triclinic Bi11Ni7CoZrEr10 in P1, no. 1 by r²SCAN+rVV10 -> D(E_F) 0.07 per eV per atom
Nb8O9N7 in P1 by DFT (r2SCAN) -> D(E_F) 0.29 per eV per atom
orthorhombic MoNb5C6 in Cmcm, no. 63 by DFT (r2SCAN) -> D(E_F) 0.188 per eV per atom